Calculated properties

| formula | symmetry | theory | cell volume per atom [Å3/atom] |
|---|---|---|---|
| Ag1 Ba4 Hf2 Li3 S10 | P1 | PET-OMat-S+D3(BJ) (machine-learned potential) | 23.0 |